Simulation summary

Compound & Symmetry & Functional & Result \\
\hline
KMgBiH6 & P3m1 & r²SCAN & crystal density 3.195 g/cc; avg. NN distance r$_{NN}$ 1.914 Å; a 6.203 Å; c-axis lattice parameter 4.344 Å; avg. NN distance at the Bi site (6 neighbors) 2.551 Å \\
monoclinic hafnium zirconium ruthenium nitride HfZrRuN$_3$ & P2$_1$/m & revPBE & V/N 11.7 Å³ per atom \\